compound  symmetry  method  result
Si2 Zr1  Pnma  r2SCAN meta-GGA  mean Bader atomic volume of zirconium 14.0 Å^3; mean Bader atomic volume of silicon 18.5 Å^3
H1 K1 N1 O2 P1  R3̄  r2SCAN meta-GGA  mean Bader atomic volume of potassium 19.5 Å^3; mean Bader atomic volume of phosphorus 3.3 Å^3; mean Bader atomic volume of oxygen 18.4 Å^3; mean Bader atomic volume of nitrogen 15.7 Å^3; mean Bader atomic volume of hydrogen 2.5 Å^3
Y4SnAsS2  Imma  r2SCAN meta-GGA  mean Bader atomic volume of yttrium 16.0 Å^3; mean Bader atomic volume of tin 38.2 Å^3; mean Bader atomic volume of arsenic 33.7 Å^3; mean Bader atomic volume of sulfur 29.5 Å^3
Al1 Fe5 Hf4  P4/mmm  r2SCAN meta-GGA  mean Bader atomic volume of hafnium 14.1 Å^3; mean Bader atomic volume of iron 17.2 Å^3; mean Bader atomic volume of aluminum 7.8 Å^3
V3CrMn2  P4/mmm  r2SCAN meta-GGA  mean Bader atomic volume of vanadium 11.3 Å^3; mean Bader atomic volume of chromium 13.8 Å^3; mean Bader atomic volume of manganese 14.6 Å^3
Ni2RuInB  P4/mmm  r2SCAN meta-GGA  mean Bader atomic volume of nickel 11.7 Å^3; mean Bader atomic volume of ruthenium 16.0 Å^3; mean Bader atomic volume of indium 15.4 Å^3; mean Bader atomic volume of boron 7.0 Å^3
Ag2 P1 Se5  P1  r2SCAN+rVV10  mean Bader atomic volume of silver 20.9 Å^3; mean Bader atomic volume of phosphorus 18.4 Å^3; mean Bader atomic volume of selenium 27.2 Å^3
Cd1 Ni1 O4 Sn1  Imma  r2SCAN+U  mean Bader atomic volume of cadmium 17.0 Å^3; mean Bader atomic volume of nickel 9.3 Å^3; mean Bader atomic volume of tin 10.1 Å^3; mean Bader atomic volume of oxygen 12.9 Å^3
O9 Te4  R3̄  r2SCAN+rVV10  mean Bader atomic volume of tellurium 14.4 Å^3; mean Bader atomic volume of oxygen 13.8 Å^3
Au1 S2 Se1 Y4  P2/m  r2SCAN meta-GGA  mean Bader atomic volume of yttrium 15.6 Å^3; mean Bader atomic volume of gold 35.0 Å^3; mean Bader atomic volume of selenium 31.3 Å^3; mean Bader atomic volume of sulfur 28.0 Å^3
Cs2CePuSe4  P2/m  r2SCAN+rVV10  mean Bader atomic volume of cesium 38.4 Å^3; mean Bader atomic volume of cerium 21.7 Å^3; mean Bader atomic volume of plutonium 22.3 Å^3; mean Bader atomic volume of selenium 38.5 Å^3
F4 O2 Pu1 Tl2  C2/m  r2SCAN+U  mean Bader atomic volume of thallium 27.8 Å^3; mean Bader atomic volume of plutonium 14.3 Å^3; mean Bader atomic volume of oxygen 15.5 Å^3; mean Bader atomic volume of fluorine 14.8 Å^3
Se1 Si1 Y2  I4₁/amd  r2SCAN meta-GGA  mean Bader atomic volume of yttrium 16.1 Å^3; mean Bader atomic volume of silicon 34.8 Å^3; mean Bader atomic volume of selenium 31.9 Å^3
Au1 Ni1 P2 Sr2  P6̄m2  r2SCAN meta-GGA  mean Bader atomic volume of strontium 18.4 Å^3; mean Bader atomic volume of nickel 18.2 Å^3; mean Bader atomic volume of gold 25.4 Å^3; mean Bader atomic volume of phosphorus 24.7 Å^3
O16 Rh3 Sr8 Ta1  I4̄  r2SCAN meta-GGA  mean Bader atomic volume of strontium 16.5 Å^3; mean Bader atomic volume of rhodium 10.7 Å^3; mean Bader atomic volume of tantalum 8.6 Å^3; mean Bader atomic volume of oxygen 13.5 Å^3
In5 Mg1 Se8  F4̄3m  r2SCAN+rVV10  mean Bader atomic volume of magnesium 7.2 Å^3; mean Bader atomic volume of indium 18.4 Å^3; mean Bader atomic volume of selenium 33.8 Å^3
NiB2S4O16  C2/c  r2SCAN+U  mean Bader atomic volume of nickel 8.7 Å^3; mean Bader atomic volume of boron 1.1 Å^3; mean Bader atomic volume of sulfur 3.5 Å^3; mean Bader atomic volume of oxygen 15.2 Å^3
Al2 Co1 Ni1 Pt2 Ti2  P4̄m2  r2SCAN meta-GGA  mean Bader atomic volume of titanium 9.2 Å^3; mean Bader atomic volume of cobalt 14.7 Å^3; mean Bader atomic volume of nickel 14.8 Å^3; mean Bader atomic volume of platinum 25.5 Å^3; mean Bader atomic volume of aluminum 6.3 Å^3
SrRuO3  Cm  r2SCAN meta-GGA  mean Bader atomic volume of strontium 16.3 Å^3; mean Bader atomic volume of ruthenium 10.3 Å^3; mean Bader atomic volume of oxygen 12.4 Å^3
Cs1 Nb1 S3  P2₁/m  r2SCAN+rVV10  mean Bader atomic volume of cesium 35.6 Å^3; mean Bader atomic volume of niobium 13.3 Å^3; mean Bader atomic volume of sulfur 31.7 Å^3
Ba1 Co1 La8 O26 Si6  P1  r2SCAN+U  mean Bader atomic volume of barium 21.4 Å^3; mean Bader atomic volume of lanthanum 18.4 Å^3; mean Bader atomic volume of cobalt 10.6 Å^3; mean Bader atomic volume of silicon 2.8 Å^3; mean Bader atomic volume of oxygen 14.8 Å^3
margarosanite (Ca₂PbSi₃O₉)  -  r2SCAN meta-GGA  mean Bader atomic volume of calcium 11.9 Å^3; mean Bader atomic volume of lead 22.8 Å^3; mean Bader atomic volume of silicon 2.8 Å^3; mean Bader atomic volume of oxygen 15.8 Å^3
Ba1 O8 Sn1 V2  C2/m  r2SCAN meta-GGA  mean Bader atomic volume of barium 25.8 Å^3; mean Bader atomic volume of tin 9.7 Å^3; mean Bader atomic volume of vanadium 7.7 Å^3; mean Bader atomic volume of oxygen 17.0 Å^3
Pd3 Pt4 Ru1  I4/mmm  r2SCAN meta-GGA  mean Bader atomic volume of ruthenium 13.3 Å^3; mean Bader atomic volume of palladium 14.0 Å^3; mean Bader atomic volume of platinum 16.2 Å^3
As4 Hf1 Ni4 Zr2  Pm  r2SCAN meta-GGA  mean Bader atomic volume of hafnium 13.6 Å^3; mean Bader atomic volume of zirconium 13.7 Å^3; mean Bader atomic volume of nickel 13.1 Å^3; mean Bader atomic volume of arsenic 20.7 Å^3
Co4 Ga11 Mn9  Cm  r2SCAN meta-GGA  mean Bader atomic volume of manganese 12.9 Å^3; mean Bader atomic volume of cobalt 12.8 Å^3; mean Bader atomic volume of gallium 14.9 Å^3
Cr1 Mg2 Rh3  Cmmm  r2SCAN meta-GGA  mean Bader atomic volume of magnesium 5.1 Å^3; mean Bader atomic volume of chromium 10.3 Å^3; mean Bader atomic volume of rhodium 21.7 Å^3
stannite CuZn₂GaSe₄  I4̄2m  r2SCAN meta-GGA  mean Bader atomic volume of copper 15.4 Å^3; mean Bader atomic volume of zinc 14.6 Å^3; mean Bader atomic volume of gallium 14.7 Å^3; mean Bader atomic volume of selenium 29.7 Å^3
BaFe2Se3  Pmc21  r2SCAN+rVV10  mean Bader atomic volume of barium 28.2 Å^3; mean Bader atomic volume of iron 12.6 Å^3; mean Bader atomic volume of selenium 31.7 Å^3
S4 Sc2 Zn1  Fd3̄m  r2SCAN meta-GGA  mean Bader atomic volume of zinc 13.6 Å^3; mean Bader atomic volume of scandium 10.0 Å^3; mean Bader atomic volume of sulfur 27.7 Å^3
Ge1 Se3 Te1 Zr1  Cmc2₁  r2SCAN+rVV10  mean Bader atomic volume of zirconium 13.6 Å^3; mean Bader atomic volume of germanium 19.1 Å^3; mean Bader atomic volume of tellurium 35.6 Å^3; mean Bader atomic volume of selenium 31.1 Å^3
Sb3 Sr1 Te6  P2₁/m  r2SCAN+rVV10  mean Bader atomic volume of strontium 19.8 Å^3; mean Bader atomic volume of antimony 26.1 Å^3; mean Bader atomic volume of tellurium 40.8 Å^3